Simulation summary

Task: estimate the r2SCAN+rVV10 result for the reaction [C5H13O2Si]* + MoCl5 → Cl* + [C5H13O2Si]MoCl4* at a full inhibitor layer of trimethoxy(propyl)silane (bound by Si(nPr)(OMe)3 + H* → SiC5H13O2* + CH4O; 2.5 per nm²) on non-crystalline HfO2 with 6.7 surface OH groups per square nanometer (1.19 nm² surface unit cell) (remark: not checked against measurements; an unconfirmed saddle; one patch of a glass that a learned potential made).
Answer: transition-state energy (relative to the separated reactants) 0.42 eV and activation barrier (from the adsorbed state) 1.07 eV